1. Zr6CI12 (R-3, #148): r2SCAN+rVV10 average QTAIM atomic volume of Zr 15.5 Å^3, average QTAIM atomic volume of C 15.7 Å^3, average QTAIM atomic volume of I 42.4 Å^3
2. Cu2GaRuO4 (P-3m1, #164): r2SCAN shifted to the HSE06 gap calculated absorption onset relative to the band gap 0.18 eV, threshold energy for direct absorption of 10 per micrometer 2.05 eV, α_dir(589 nm) 13 per μm, ideal solar cell efficiency for a 0.5 μm thick absorber with direct absorption only 23.5 %
3. Mo2SBr2 (Cmcm, #63): r2SCAN+rVV10 m*_DOS,h 2.0 m_e, valence-band effective DOS at 300 K 7.1e+19 cm^-3, energy separation ΔE to the next valence band 0.46 eV
4. Hf3ZrBN3 (Pm-3m, #221): r2SCAN meta-GGA Im ε_inter at ħω = 3 eV 5.7, Im ε_inter at ħω = 5 eV 7.5
5. Y2ScMg3 (P4/mmm, #123): r2SCAN meta-GGA (remark: metallic, and in good metals electrons carry most of the heat) κe (Wiedemann–Franz, 300 K) 21 W/(m K), Pugh's ductility index (B/G) 1.70, longitudinal sound velocity vL 5.17 km/s, transverse speed of sound 2.97 km/s, Debye sound velocity vD 3.30 km/s, θD 330 K, glass limit of κ_lat 0.70 W/(m K)
6. Ti5NbRh6 (Immm): r2SCAN meta-GGA Ti 3d PDOS per atom integrated over occupied states 2.8, centre of gravity of the occupied Ti 3d states with respect to the Fermi energy -2.38 eV, Nb 4d PDOS per atom integrated over occupied states 4.3, centre of gravity of the occupied Nb 4d states with respect to the Fermi energy -2.09 eV, Rh 4d PDOS per atom integrated over occupied states 8.3, centre of gravity of the occupied Rh 4d states with respect to the Fermi energy -3.21 eV
7. Ag7Ga2Al2 (Imm2): r2SCAN meta-GGA distance between the nearest silver and aluminum atoms 2.65 Å, distance between the nearest silver and gallium atoms 2.68 Å
8. CsCo2PdCl8 (R-3, #148): r2SCAN+U+rVV10 shifted to the HSE06 gap n(E ⊥ c) at 589 nm 2.22, refractive index nc at 589 nm 2.14